DFT-PBEsol gives monoclinic rubidium potassium chloride (RbK5Cl6) (C2/m) (+2.25% (100) biaxial strain, out-of-plane dimension fixed) a computed direct band gap of 4.880 eV.
PET-MAD-S 1.6 (machine-learned potential) predicts that BaSrGa8 (C2/m) (-2% uniaxial strain along [100]) has a strain energy per atom of 2.365 meV atom⁻¹ and a uniaxial tensile stress (negative in compression) of -1.784 GPa.